Computed values

| Formula | Symmetry | Case | Functional | Remark | Result |
|---|---|---|---|---|---|
| conversion of [Zr(OH)$_4$(H$_2$O)$_2$] to [Zr(C$_7$H$_5$O$_2$)(OH)$_3$(H$_2$O)$_2$] in water with uptake of C$_7$H$_6$O$_2$ and release of H$_2$O | - | ligand, in any protonation state: benzoate | PBE0-D3(BJ)/SMD//B3LYP-D4 with no outer waters | not checked against measurements, and ωB97M-V/SMD's mean absolute error on binding constants is 9.3 log units | log K value for the reaction at 25 °C 6.4 |
| monoclinic HfO$_2$ | P2$_1$/c | Nb substitutional on Hf adjacent to an Al substitutional on Hf ($\mathrm{Nb_{Hf}}$–$\mathrm{Al_{Hf}}$), charge +1, spin 1/2, about C1 symmetry, nucleus: Nb with 7 O at 1.94 to 2.27 Å, part of the defect, 4.04 Å from the atom with the most spin | DD-PBE0 on HSE06 geometries | a lower, rearranged state exists | Voronoi atomic spin population ρ -0.001 electrons |
| Si$_2$N$_2$O | Cmc2$_1$ | sinoite structure, axes c < b < a, in shear on (100) along [001], other stresses relaxed | DFT-r2SCAN | - | separation of the silicon–oxygen neighbours most extended by the load when sheared to 17.5% strain 1.643 Å; separation of the silicon–oxygen neighbours most extended by the load when sheared to 21% strain 1.650 Å; separation of the silicon–oxygen neighbours most extended by the load when sheared to 24.5% strain 1.659 Å; separation of the silicon–oxygen neighbours most extended by the load when sheared to 28% strain 1.670 Å; separation of the silicon–oxygen neighbours most extended by the load when sheared to 31.5% strain 1.686 Å; separation of the silicon–oxygen neighbours most extended by the load when sheared to 32.4% strain 1.692 Å |
| cubic CdTe | - | As substitutional on Te ($\mathrm{As_{Te}}$), charge -1, atom: Cd with 1 As at 2.59 Å and 3 Te at 2.89 Å, 2.6 Å from the defect | HSE06 ΔSCF on r²SCAN geometries | such values missed their lab check, which had only other elements | Cd 3d binding energy shift with respect to the pristine bulk -0.61 eV |
| gas-phase abstraction Ni(Me-amd)2 + H → Ni(CH3NC(CH2)NCH3)(Me-amd) + H2 | - | Me-amd: N,N'-dimethylacetamidinate | ωB97X-D3(BJ) | - | entropy change of the reaction at 298 K and 1 bar 28.8 J/(mol K); ZPE contribution to the enthalpy of reaction -10.8 kJ mol⁻¹ |
| 4H-SiC | - | P substitutional on Si adjacent to a C antisite on the Si site ($\mathrm{P_{Si}}$–$\mathrm{C_{Si}}$), 4H polytype, charge 0, spin 1/2, on the quasi-cubic site of Si and the quasi-cubic site of Si, about C1 symmetry, nucleus: P with 4 C at 1.71 to 1.84 Å, part of the defect, 3.53 Å from the atom with the most spin | DFT-HSE06 | this charge is never the stable one; the isotropic part lacks core polarization | weakest principal phosphorus-31 hyperfine coupling -6.83 MHz; intermediate-magnitude principal value of the ³¹P hyperfine tensor -7.80 MHz; largest-magnitude principal value of the ³¹P hyperfine tensor -8.78 MHz |
| α-cristobalite SiO$_2$(101) surface with 4.9 single silanol groups per nm² | - | N atom (in a molecule with no bond to the surface; bonded to 2 H and N; accepting an H bond from O, donating an H bond to O) of intact adsorbed Me2NNH2, coverage 0.61 per nm² | r²SCAN on r²SCAN+rVV10 geometries | - | ground-state partial charge on N from Bader analysis -0.79 e; final-state Bader charge of N, including the core-hole charge -0.91 e; core-hole-induced increase in the adsorbate's Bader electron count (overestimates CT) 0.12 |
| zinc blende InP | - | Na interstitial defect ($\mathrm{Na_{i}}$), charge +1 | DFT-PBEsol | - | isotropic on-site force constant of Na 5.4 eV/Å² |